Calculated properties

- FeOHBr (C2/m, no. 12): r2SCAN+rVV10 maximum local moment m$_{max}$ 3.36 μ_B, magnetization 0.00 T, energy of the lowest non-ferromagnetic order relative to the ferromagnetic state -8 meV per magnetic atom
- gadolinium oxybromide (Pmmn, no. 59): DFT-PBE heat of formation -2.84 eV/atom
- LuPd$_{2}$Al intermetallic (Fm$\bar{3}$m, no. 225): DFT (r2SCAN) net magnetic moment μ 0.00 μB per atom
- cesium silver chloride (Cs$_{2}$AgCl$_{4}$) (P4/mmm, no. 123): HSEsol volume per atom 37.4 Å³ per atom
- CoCu2Be2 (P4/mmm): DFT (r2SCAN) volume per atom 9.5 Å³ per atom
- lanthanum rhenium ruthenium silicide (LaRe$_{2}$Ru$_{2}$Si$_{2}$) (Cmmm, no. 65), ISPIN = 1: DFT (r2SCAN) bulk elastic modulus 184 GPa
- strontium disilicide (Cmmm, no. 65): DFT (r2SCAN) calculated density 3.45 g/cc, energy above the convex hull of competing phases 61 meV per atom, cohesive energy (E$_{coh}$) 4.07 eV/atom, electronic density of states at the Fermi level N(E$_{F}$) 0.42 per eV per atom; vs expt.: SrSi2 (phase not stated): density = 3.35 g/cm³ (cubic)
- cesium barium sulfide (Cs$_{4}$BaS$_{3}$) (Pm, no. 6), ISPIN = 1: DFT (r2SCAN) volume per atom 41.9 Å³ per atom